DFT results

r²SCAN predicts that Pd8Ge [#139] has a Pd 4d orbital occupancy per atom of 9.3, a palladium 4d band centre (filled states only, Fermi level at zero) of -2.62 eV, a Ge 4s orbital occupancy per atom of 1.4, a germanium 4s band centre (filled states only, Fermi level at zero) of -9.12 eV, a Ge 4p orbital occupancy per atom of 2.5 and a germanium 4p band centre (filled states only, Fermi level at zero) of -4.38 eV.
r²SCAN+rVV10 predicts that Cs6WAs4 [#186] has a Cs 5p orbital occupancy per atom of 5.9, an occupied Cs 5p band centre relative to the VBM of -9.81 eV, a W 5d orbital occupancy per atom of 4.8, an occupied W 5d band centre relative to the VBM of -2.31 eV, an As 4s orbital occupancy per atom of 1.7 and an occupied As 4s band centre relative to the VBM of -9.74 eV.
r²SCAN predicts that La2Ag3Al [#8] has a La 5d orbital occupancy per atom of 2.2, a lanthanum 5d band centre (filled states only, Fermi level at zero) of -2.05 eV, a La 4f orbital occupancy per atom of 0.2, a lanthanum 4f band centre (filled states only, Fermi level at zero) of -1.61 eV, an Ag 4d orbital occupancy per atom of 9.7 and a silver 4d band centre (filled states only, Fermi level at zero) of -5.19 eV.
r²SCAN+rVV10 predicts that VSeCl [#12] has a V 3d orbital occupancy per atom of 3.7, an occupied V 3d band centre relative to the VBM of -1.82 eV, a Se 4p orbital occupancy per atom of 4.5, an occupied Se 4p band centre relative to the VBM of -2.59 eV, a Cl 3p orbital occupancy per atom of 5.4 and an occupied Cl 3p band centre relative to the VBM of -4.56 eV.
r²SCAN predicts that LaAsS [Pnma] has a La 5d orbital occupancy per atom of 1.9, a La 4f orbital occupancy per atom of 0.2, an occupied La 4f band centre relative to the VBM of -1.83 eV, an As 4s orbital occupancy per atom of 1.7, an occupied As 4s band centre relative to the VBM of -10.27 eV and an As 4p orbital occupancy per atom of 3.4.
r²SCAN gives anti-ThCr2Si2-type La2BiO2 a La 5d orbital occupancy per atom of 1.3, a lanthanum 5d band centre (filled states only, Fermi level at zero) of -3.93 eV, a La 4f orbital occupancy per atom of 0.2, a lanthanum 4f band centre (filled states only, Fermi level at zero) of -3.35 eV, a Bi 6s orbital occupancy per atom of 1.8 and a bismuth 6s band centre (filled states only, Fermi level at zero) of -10.26 eV.
r²SCAN+rVV10 gives CeHgI6 [#162] a Ce 5d orbital occupancy per atom of 2.2, a Ce 4f orbital occupancy per atom of 1.1, an occupied Ce 4f band centre relative to the VBM of -0.74 eV, a Hg 5d orbital occupancy per atom of 10, an occupied Hg 5d band centre relative to the VBM of -6.23 eV and an I 5p orbital occupancy per atom of 5.2.
r²SCAN predicts that La2CoGa [#63] has a Ga 4s orbital occupancy per atom of 1.3, a gallium 4s band centre (filled states only, Fermi level at zero) of -6.01 eV, a Ga 4p orbital occupancy per atom of 2.2 and a gallium 4p band centre (filled states only, Fermi level at zero) of -1.35 eV.
r²SCAN predicts that Ca2Ge3 [Cmcm] has a Ge 4s orbital occupancy per atom of 1.5, a germanium 4s band centre (filled states only, Fermi level at zero) of -8.56 eV, a Ge 4p orbital occupancy per atom of 3.3 and a germanium 4p band centre (filled states only, Fermi level at zero) of -2.90 eV.
r²SCAN predicts that ScIr3B2 [#191] has a Sc 3d orbital occupancy per atom of 1.8, a scandium 3d band centre (filled states only, Fermi level at zero) of -2.45 eV, an Ir 5d orbital occupancy per atom of 7.8, an iridium 5d band centre (filled states only, Fermi level at zero) of -4.18 eV, a B 2p orbital occupancy per atom of 2.6 and a boron 2p band centre (filled states only, Fermi level at zero) of -5.74 eV.
r²SCAN gives Mo3MnB4 [Pm] a Mo 4d orbital occupancy per atom of 5.1, a molybdenum 4d band centre (filled states only, Fermi level at zero) of -3.61 eV, a Mn 3d orbital occupancy per atom of 5.6, a manganese 3d band centre (filled states only, Fermi level at zero) of -2.90 eV, a B 2p orbital occupancy per atom of 2.5 and a boron 2p band centre (filled states only, Fermi level at zero) of -5.19 eV.
r²SCAN gives Ag3Zn3In [P63/m] an Ag 4d orbital occupancy per atom of 9.8, a silver 4d band centre (filled states only, Fermi level at zero) of -5.38 eV, a Zn 3d orbital occupancy per atom of 10, a zinc 3d band centre (filled states only, Fermi level at zero) of -7.79 eV, an In 5s orbital occupancy per atom of 1.5 and an indium 5s band centre (filled states only, Fermi level at zero) of -6.18 eV.
r²SCAN predicts that Hf7P4 [C2/m] has a Hf 5d orbital occupancy per atom of 3.2, a hafnium 5d band centre (filled states only, Fermi level at zero) of -2.38 eV, a P 3p orbital occupancy per atom of 3.7 and a phosphorus 3p band centre (filled states only, Fermi level at zero) of -4.28 eV.
r²SCAN predicts that La2AuGa10 [#139] has a Ga 4s orbital occupancy per atom of 1.0, a gallium 4s band centre (filled states only, Fermi level at zero) of -6.94 eV, a Ga 4p orbital occupancy per atom of 2.1 and a gallium 4p band centre (filled states only, Fermi level at zero) of -3.84 eV.
r²SCAN predicts that MgCuAl3 [#62] has a Cu 3d orbital occupancy per atom of 9.7, a copper 3d band centre (filled states only, Fermi level at zero) of -4.39 eV, an Al 3p orbital occupancy per atom of 2.5 and an aluminum 3p band centre (filled states only, Fermi level at zero) of -3.76 eV.
r²SCAN predicts that Hf3Au2Al [#227] has a Hf 5d orbital occupancy per atom of 3.1, a hafnium 5d band centre (filled states only, Fermi level at zero) of -2.14 eV, an Au 5d orbital occupancy per atom of 9.4, a gold 5d band centre (filled states only, Fermi level at zero) of -5.91 eV, an Al 3p orbital occupancy per atom of 2.7 and an aluminum 3p band centre (filled states only, Fermi level at zero) of -3.65 eV.
r²SCAN gives ZrVB4 [#191] a Zr 4d orbital occupancy per atom of 3.0, a zirconium 4d band centre (filled states only, Fermi level at zero) of -3.98 eV, a V 3d orbital occupancy per atom of 3.9, a vanadium 3d band centre (filled states only, Fermi level at zero) of -3.34 eV, a B 2p orbital occupancy per atom of 2.5 and a boron 2p band centre (filled states only, Fermi level at zero) of -5.62 eV.
r²SCAN predicts that ZrNbZn17 [R3m] has a Zr 4d orbital occupancy per atom of 3.9, a zirconium 4d band centre (filled states only, Fermi level at zero) of -2.01 eV, a Nb 4d orbital occupancy per atom of 5.1, a niobium 4d band centre (filled states only, Fermi level at zero) of -1.93 eV, a Zn 3d orbital occupancy per atom of 10 and a zinc 3d band centre (filled states only, Fermi level at zero) of -8.10 eV.
r²SCAN gives ScTiAs [P4/nmm] a Sc 3d orbital occupancy per atom of 2.0, a scandium 3d band centre (filled states only, Fermi level at zero) of -1.91 eV, a Ti 3d orbital occupancy per atom of 3.0, a titanium 3d band centre (filled states only, Fermi level at zero) of -1.54 eV, an As 4s orbital occupancy per atom of 1.5 and an arsenic 4s band centre (filled states only, Fermi level at zero) of -11.83 eV.
r²SCAN+rVV10 predicts that C16H19I3N2 [#12] has an I 5p orbital occupancy per atom of 5.2 and an occupied I 5p band centre relative to the VBM of -1.96 eV.
r²SCAN gives Ba3AgAu [#2] a Ba 5p orbital occupancy per atom of 6.0, a barium 5p band centre (filled states only, Fermi level at zero) of -14.59 eV, an Ag 4d orbital occupancy per atom of 9.9, a silver 4d band centre (filled states only, Fermi level at zero) of -5.06 eV, an Au 5d orbital occupancy per atom of 9.8 and a gold 5d band centre (filled states only, Fermi level at zero) of -4.64 eV.
r²SCAN predicts that Ag15In4Sn [#123] has a Sn 5s orbital occupancy per atom of 1.7, a tin 5s band centre (filled states only, Fermi level at zero) of -7.38 eV, a Sn 5p orbital occupancy per atom of 3.1 and a tin 5p band centre (filled states only, Fermi level at zero) of -3.30 eV.
r²SCAN predicts that Ce3AlCrS7 [#173] has a Ce 5d orbital occupancy per atom of 1.7, a Ce 4f orbital occupancy per atom of 1.2, a cerium 4f band centre (filled states only, Fermi level at zero) of -0.78 eV, an Al 3p orbital occupancy per atom of 1.6, a Cr 3d orbital occupancy per atom of 4.8 and a chromium 3d band centre (filled states only, Fermi level at zero) of -2.72 eV.
r²SCAN predicts that LaFeSiN [#129] has a La 5d orbital occupancy per atom of 1.7, a lanthanum 5d band centre (filled states only, Fermi level at zero) of -3.25 eV, a La 4f orbital occupancy per atom of 0.2, a lanthanum 4f band centre (filled states only, Fermi level at zero) of -2.48 eV, a Fe 3d orbital occupancy per atom of 6.8 and an iron 3d band centre (filled states only, Fermi level at zero) of -2.52 eV.
r²SCAN predicts that Sc3CoPd [Fmmm] has a Sc 3d orbital occupancy per atom of 1.9, a scandium 3d band centre (filled states only, Fermi level at zero) of -1.80 eV, a Co 3d orbital occupancy per atom of 8.0, a cobalt 3d band centre (filled states only, Fermi level at zero) of -1.90 eV, a Pd 4d orbital occupancy per atom of 9.3 and a palladium 4d band centre (filled states only, Fermi level at zero) of -3.59 eV.
r²SCAN predicts that Cu5Al [#38] has a Cu 3d orbital occupancy per atom of 9.8, a copper 3d band centre (filled states only, Fermi level at zero) of -3.28 eV, an Al 3p orbital occupancy per atom of 2.8 and an aluminum 3p band centre (filled states only, Fermi level at zero) of -4.32 eV.
r²SCAN predicts that Y2InGa2 [#127] has a Ga 4s orbital occupancy per atom of 1.1, a gallium 4s band centre (filled states only, Fermi level at zero) of -6.49 eV, a Ga 4p orbital occupancy per atom of 2.3 and a gallium 4p band centre (filled states only, Fermi level at zero) of -2.33 eV.
r²SCAN predicts that Sc3MnGa3 [#12] has a Ga 4p orbital occupancy per atom of 2.7 and a gallium 4p band centre (filled states only, Fermi level at zero) of -2.17 eV.
r²SCAN+rVV10 predicts that BiSbS3 [#62] has a S 3p orbital occupancy per atom of 4.6 and an occupied S 3p band centre relative to the VBM of -2.43 eV.
r²SCAN predicts that Lu2TiO5 [Pnma] has an O 2p orbital occupancy per atom of 4.9 and an occupied O 2p band centre relative to the VBM of -2.25 eV.
r²SCAN+rVV10 predicts that CsScGe2Br8 [#147] has a Cs 5p orbital occupancy per atom of 6.0, an occupied Cs 5p band centre relative to the VBM of -7.02 eV, a Sc 3d orbital occupancy per atom of 1.6, a Ge 4s orbital occupancy per atom of 1.9, an occupied Ge 4s band centre relative to the VBM of -5.99 eV and a Ge 4p orbital occupancy per atom of 1.6.
r²SCAN gives Pd7SnP2 [#139] a P 3p orbital occupancy per atom of 3.5 and a phosphorus 3p band centre (filled states only, Fermi level at zero) of -5.45 eV.